α-quartz silicon(IV) oxide, As–Zr defect pair (As_Si–Zr_Si), charge 0, spin 1/2, about C1 symmetry, nucleus: O with 1 Si at 1.63 Å, 1 As at 1.86 Å and 1 Zr at 2.84 Å, 1.86 Å from the atom with the most spin by HSE06 (remark: this charge is never the stable one) -> principal component of A(¹⁷O) with the smallest absolute value -85.6 MHz, intermediate-magnitude principal value of the ¹⁷O hyperfine tensor -85.9 MHz, largest-magnitude principal value of the ¹⁷O hyperfine tensor -202 MHz, core-polarisation term of the isotropic ¹⁷O HFCC 30.9 MHz
baddeleyite-type hafnium(IV) oxide, Si–Zr defect pair (Si_Hf–Zr_Hf), charge +1, spin 1/2, about C1 symmetry, nucleus: O with 3 Hf at 2.07 to 2.18 Å and 1 O at 2.18 Å, with the most spin by HSE06 -> principal component of A(¹⁷O) with the smallest absolute value 7.28 MHz, intermediate-magnitude principal value of the ¹⁷O hyperfine tensor 7.90 MHz, largest-magnitude principal value of the ¹⁷O hyperfine tensor -236 MHz, core-polarisation term of the isotropic ¹⁷O HFCC 69.6 MHz
α-Al2O3 (space group R-3c), Y on Al's site next to Zn on Al's site, charge +1, spin 1, about C1 symmetry, nucleus: O with 2 Al at 1.89 to 1.91 Å, 1 Zn at 2.05 Å and 1 Y at 2.12 Å, 2.61 Å from the atom with the most spin by HSE06 -> principal component of A(¹⁷O) with the smallest absolute value -11.0 MHz, intermediate-magnitude principal value of the ¹⁷O hyperfine tensor -15.0 MHz, largest-magnitude principal value of the ¹⁷O hyperfine tensor -68.0 MHz, core-polarisation term of the isotropic ¹⁷O HFCC 16.8 MHz
rock-salt magnesium monoxide, Ga–Na defect pair (Ga_Mg–Na_Mg), charge -1, spin 1/2, about C2v symmetry, nucleus: O with 4 Mg at 2.02 to 2.12 Å, 1 Ga at 2.09 Å and 1 Na at 2.23 Å, 2.09 Å from the atom with the most spin, mean of 2 alike by HSE06 (remark: this charge is never the stable one) -> principal component of A(¹⁷O) with the smallest absolute value -103 MHz, intermediate-magnitude principal value of the ¹⁷O hyperfine tensor -103 MHz, largest-magnitude principal value of the ¹⁷O hyperfine tensor -136 MHz, core-polarisation term of the isotropic ¹⁷O HFCC 6.77 MHz
monoclinic ZrO2 (space group P21/c), C on O's site next to C on O's site, charge -1, spin 1/2, on the O site with 4 Zr at a mean 2.21 Å and the O site with 3 Zr at a mean 2.09 Å, about C1 symmetry, nucleus: O with 3 Zr at 2.03 to 2.16 Å, 2.99 Å from the atom with the most spin by HSE06 (remark: this charge is never the stable one) -> principal component of A(¹⁷O) with the smallest absolute value -1.11 MHz, intermediate-magnitude principal value of the ¹⁷O hyperfine tensor -1.26 MHz, largest-magnitude principal value of the ¹⁷O hyperfine tensor -11.1 MHz, core-polarisation term of the isotropic ¹⁷O HFCC 2.43 MHz